Computed values

K₂PtO₂ (No. 71) | r²SCAN | magnitude of the O quadrupole coupling constant 5.95 MHz | maximum oxygen nuclear quadrupole resonance (NQR) frequency 1.64 MHz
KNaPuSe₃ (No. 11) | r2SCAN+rVV10 | magnitude of the Na quadrupole coupling constant 0.262 MHz | maximum sodium nuclear quadrupole resonance (NQR) frequency 0.146 MHz
V₂CrB₂ (No. 127) | r²SCAN | magnitude of the Cr quadrupole coupling constant 5.17 MHz | maximum chromium nuclear quadrupole resonance (NQR) frequency 2.59 MHz | electric field gradient Vzz at B 0.18 ×10²¹ V/m² | EFG asymmetry (B) 0.69 | magnitude of the B quadrupole coupling constant 0.178 MHz | maximum boron nuclear quadrupole resonance (NQR) frequency 0.096 MHz
MgZrIn2 (I4/mmm) | r²SCAN | magnitude of the Zr quadrupole coupling constant 3.20 MHz | maximum zirconium nuclear quadrupole resonance (NQR) frequency 0.959 MHz